Computed values

HSE06 at r2SCAN's lattice gives a Mg_{Al} center in α-Al2O3 (space group R-3c) (C3 geometry, q = -1) a mean separation of the defect's magnesium atom from 3 neighbouring oxygen atoms of 1.947 Å.